Calculated properties

Sr2La2O2Te3 (C2/m) by r²SCAN+D4 => conduction-band effective mass 0.52 m₀
TiIr5 (Cmmm, No. 65) by PBEsol+SOC => mean density of states in a window of roughly ±0.2 eV centred on E_F 0.842 states/eV per atom
Ti3MoC2N2 (Cmmm) by r²SCAN => electron-phonon resistivity at 300 K 33 uOhm cm
In2AlP2Sb (P3m1, No. 156) by SCAN+rVV10 => ΔH_f -0.2 eV/atom
Ti3MoRu2 (Cmmm, No. 65) by r²SCAN => ρ 8.259 g cm⁻³, mean nearest-neighbour distance 2.655 angstrom, unit-cell edge length a 4.383 angstrom, b-axis length 13.21 angstrom, unit-cell parameter c 3.067 angstrom, average distance from the Ti site to its first coordination shell 2.765 angstrom
InGaBP3 (P3m1, No. 156) by GGA-PBEsol => Debye temperature (elastic) 409.4 K
RbLuSe2 (R-3m) by GGA-PBEsol => c33 75.26 GPa, c44 26.40 GPa, ν_VRH 0.240, polycrystalline P-wave velocity 3.508 km/s, polycrystalline shear wave velocity 2.053 km/s, Debye temperature (elastic) 221.7 K
Hf2Ru3Sn (P-3m1, No. 164) by HSE => calculated lowest direct band-gap energy E_dir 0.976 eV, direction-averaged hole mass m_h (harmonic mean) 0.234 m₀